{"formula": "Rb3Mg2Br2Cl5", "sg": "I4/mmm", "xc": "r²SCAN+rVV10 shifted to the HSE06 gap", "n_⊥c (λ = 589 nm)": 1.70, "c-axis refractive index at 589 nm": 1.72}
{"formula": "In₅S₈ (indium sulfide)", "sg": "F4̄3m", "xc": "r²SCAN", "unscreened intraband plasma energy [eV]": 1.02, "lowest-energy plasmon [eV]": 0.83, "width of the transparent window on the high-energy side of the plasmon [eV]": 0.00, "solar absorptance of an opaque sample [%]": 80, "light transmittance τ_v of a 10 nm layer [%]": 83, "interband ε_2 averaged over 800–2500 nm": 2.2}